{"formula": "SnGeSiN4", "sg": "Cm, #8", "case": "V(Ge)^{0} (6-fold site), 28-atom cell", "xc": "TPSS", "net magnetic moment of the simulation cell (spin only) [Bohr magnetons]": 0.047, "maximum site-projected spin moment [Bohr magnetons]": 0.337}
{"formula": "CdHgZnSe3", "sg": "Imm2, #44", "case": "V(Hg)^{0}, 30-atom cell", "xc": "HSE", "remark": "doubtful", "net magnetic moment of the simulation cell (spin only) [Bohr magnetons]": 2}
{"formula": "HfSeS", "sg": "P-3m1, #164", "case": "I(Se) (site 1 of 2), 1 in 16", "xc": "PBE+D3(BJ)", "remark": "doubtful", "net magnetic moment of the simulation cell (spin only) [Bohr magnetons]": 0.243, "maximum site-projected spin moment [Bohr magnetons]": 0.020}
{"formula": "In3Ga2AlN6", "sg": "Cm", "case": "neutral Ga vacancy (site 2 of 2), 36-atom cell", "xc": "r²SCAN", "net magnetic moment of the simulation cell (spin only) [Bohr magnetons]": 3, "maximum site-projected spin moment [Bohr magnetons]": 0.556}
{"formula": "alpha-cristobalite silicon dioxide", "case": "Ga(Si), 12.5% Ga", "xc": "GGA-PBE", "net magnetic moment of the simulation cell (spin only) [Bohr magnetons]": 0.998, "maximum site-projected spin moment [Bohr magnetons]": 0.121}
{"formula": "SnSi5C6", "sg": "Cm", "case": "neutral C vacancy (site 5 of 6), 24-atom cell", "xc": "vdW-DF-C09", "remark": "doubtful", "net magnetic moment of the simulation cell (spin only) [Bohr magnetons]": 0.128, "maximum site-projected spin moment [Bohr magnetons]": 0.048}
{"formula": "ZnInAlS4", "sg": "R3m", "case": "Sn substituting for In, 1 in 4", "xc": "PBEsol+D3(BJ)", "remark": "doubtful", "net magnetic moment of the simulation cell (spin only) [Bohr magnetons]": 0.000, "maximum site-projected spin moment [Bohr magnetons]": 0.000}
{"formula": "Hf3Ge3N8", "sg": "R3, #146", "case": "C(N) (next to 3 Ge), 1 in 16", "xc": "r2SCAN+rVV10", "net magnetic moment of the simulation cell (spin only) [Bohr magnetons]": 1, "maximum site-projected spin moment [Bohr magnetons]": 0.436}